DFT results

* CuAu-type NiPt, substitutional arsenic on the nickel site, 6.25% As-doped: DFT-PBEsol DOS within ~0.4 eV of EF 1.447 states/eV per atom, spin polarization P close to the Fermi level -35.62 %, M_tot per cell 14.67 Bohr magnetons, maximum spin magnetic moment on a single atom 0.720 Bohr magnetons
* Sn2GeSi (#40), neutral native germanium interstitial, simulation box of 32 atoms: DFT-PBEsol DOS within ~0.4 eV of EF 0.211 states/eV per atom
* La3SnO3 (#2), substitutional selenium on the oxygen site (site 3 of 3), on 1 of 12 sublattice sites: optB88-vdW (remark: doubtful) DOS within ~0.4 eV of EF 0.239 states/eV per atom
* Ni5Al2Ge (#12), substitutional zinc on the aluminum site, on 1 of 8 sublattice sites: r2SCAN+rVV10 (remark: doubtful: the average over energy may be far from the value at the Fermi level itself, and can even change the other way) DOS within ~0.4 eV of EF 0.570 states/eV per atom
* Nb2MoVS8 (#187), substitutional antimony on the sulfur site (site 1 of 4), 3.12% Sb-doped: DFT (LDA) DOS within ~0.4 eV of EF 0.510 states/eV per atom, spin polarization P close to the Fermi level -5.42 %, M_tot per cell 2.94 Bohr magnetons, maximum spin magnetic moment on a single atom 0.700 Bohr magnetons
* YCuSi (#129), neutral yttrium vacancy defect, simulation box of 24 atoms: optPBE-vdW DOS within ~0.4 eV of EF 0.432 states/eV per atom
* Sc2TiGa9 (#123), neutral titanium-on-gallium antisite defect (site 3 of 4), simulation box of 24 atoms: BEEF-vdW DOS within ~0.4 eV of EF 0.511 states/eV per atom
* Pt5TlAs (#123): DFT-PBEsol DOS within ~0.4 eV of EF 0.247 states/eV per atom
* Au5GaSn4 (#1), substitutional arsenic on the tin site (site 2 of 4), on 1 of 12 sublattice sites: optB88-vdW DOS within ~0.4 eV of EF 0.403 states/eV per atom
* SrZn3 (#59): DFT-r2SCAN DOS within ~0.4 eV of EF 0.428 states/eV per atom
* BaMg5Al2 (Immm), Sr substituting for Ba, 12.5% Sr: HSEsol DOS within ~0.4 eV of EF 0.352 states/eV per atom
* NbIrNi4 (F-43m), neutral Ir vacancy, 24-atom cell: r2SCAN+rVV10 DOS within ~0.4 eV of EF 0.985 states/eV per atom
* Sr2ZnIn2 (C2/m): r2SCAN+SOC DOS within ~0.4 eV of EF 0.619 states/eV per atom
* Sc2CuSi3 (#69): DFT-HSE06 DOS within ~0.4 eV of EF 0.258 states/eV per atom
* GeSi6C (R3m), P substituting for Ge, 1 in 4: DFT-HSE06 DOS within ~0.4 eV of EF 0.092 states/eV per atom
* Ru2Si (Pnma): MGGAC DOS within ~0.4 eV of EF 0.732 states/eV per atom
* Cd3In (P4/mmm), under +0.8% of biaxial strain in the (001) plane: MS-PBEl DOS within ~0.4 eV of EF 0.329 states/eV per atom
* BaSi2 (#166), substitutional germanium on the silicon site (site 2 of 2), on 1 of 16 sublattice sites: DFT-PBEsol DOS within ~0.4 eV of EF 0.354 states/eV per atom
* CoIr3In8 (P422): DFT-PBEsol DOS within ~0.4 eV of EF 0.618 states/eV per atom, energy of mixing ΔE_mix (reference states: IrIn2 and CoIn2, both in space group I4/mcm) 4.135 meV atom⁻¹
* Ti3GaC (#65), neutral carbon vacancy defect, simulation box of 30 atoms: DFT-r2SCAN DOS within ~0.4 eV of EF 0.748 states/eV per atom
* Hf2Zr2NbS10 (#156): DFT-r2SCAN DOS within ~0.4 eV of EF 0.198 states/eV per atom
* Ir6InAl (P4/mmm), Au substituting for Ir (next to 4 In and 8 Ir), 1 in 24: r2SCAN-L DOS within ~0.4 eV of EF 0.951 states/eV per atom
* Ti3WGe4Si4 (P2), Hf substituting for Ti (next to 6 Ge, 4 Si, 2 Ti and 2 W), 1 in 6: r2SCAN+SOC DOS within ~0.4 eV of EF 0.349 states/eV per atom
* Sr2TiAlO6 (#225): AM05 DOS within ~0.4 eV of EF 0.472 states/eV per atom